- PbMg7Ga16Te16Se16 (C2): HSEsol cell volume per atom 28.5 A^3/atom
- CaIn2Se4 (Cccm): G0W0 with spin-orbit coupling calculated bandgap 2.79 eV
- tetragonal scheelite bismuth vanadate, (001) face: r2SCAN+rVV10 surface formation energy 0.63 J/m²
- zinc-blende ZnS (F-43m): r2SCAN+rVV10 heat of formation -0.98 eV per atom; vs experimental value: formation enthalpy -203 kJ/mol (β)
- Pb5Nb3O12F (P6_3/m): HSE06 hybrid DFT calculated bandgap 4.51 eV
- ordered Hf0.5Ti2.5C2 (C2/m), (110) face: GGA-PBEsol WF 3.64 eV
- Ca6HfO8 (Fm-3m): HSE06 hybrid DFT net spin moment 0.00 μB per atom
- Tb3Dy2Se6 (C2/m): r2SCAN+rVV10 bulk modulus B 71 GPa
- tetragonal tungsten bronze Ba3Nb5O15, neutral O vacancy defect: r2SCAN meta-GGA change in net spin moment caused by a single vacancy 0.00 Bohr magnetons
- Y3AsSe2 (Immm): r2SCAN+rVV10 lowest energy change on exchanging the positions of two dissimilar atoms 10.96 eV
- Hf20VAg3Sn12 (P-31m): GGA-PBEsol bulk modulus B 126 GPa
- MnPt6Zn5 (Cmmm), (010) surface: r2SCAN meta-GGA WF 4.73 eV
- Hf5CN4 (R-3m), interstitial O: r2SCAN meta-GGA binding energy of a single interstitial O atom 1.18 eV, partial atomic volume of a single added O atom 12.2 Å³, ΔM_tot of the cell on adding one O atom 0.00 Bohr magnetons
- Pd7Ge (Fm-3m): r2SCAN meta-GGA heat of formation -0.19 eV per atom
- Tl3PbBi (C2/m), (11-3) face: r2SCAN+rVV10 WF 3.88 eV
- Ti6PtBi (Pm-3), (100) face: r2SCAN meta-GGA (remark: on the Ti side of (100), with the saddle 0.84 eV below the gas) r2SCAN activation energy for H2O dissociation from the gas phase 0.00 eV
- Zr3TiPb2N2 (P3m1): r2SCAN meta-GGA cell volume per atom 17.3 A^3/atom
- Zr3RuO (Cmcm): DFT-LDA modulus of rigidity (G) 77 GPa, Young's modulus of elasticity 203 GPa
- Fe2GaAl (Pmmm), (011) surface: r2SCAN meta-GGA r2SCAN-calculated energy of nondissociative adsorption of H2O -0.39 eV
- Ta5Ge2As (I4/mcm): r2SCAN meta-GGA bulk modulus B 214 GPa
- V2GaC MAX phase: r2SCAN meta-GGA cell volume per atom 11.8 A^3/atom
- TiGeSi (Cmcm): r2SCAN meta-GGA heat of formation -0.47 eV per atom
- GdMg3Ni8 (R3m): r2SCAN meta-GGA largest site-resolved magnetic moment 7.09 Bohr magnetons, spontaneous magnetization 0.37 T, absolute value of the spin polarization at E_F 47 %
- CaNi5 (P6/mmm), (11-20) face, NSP calculation: r2SCAN meta-GGA surface formation energy 1.95 J/m²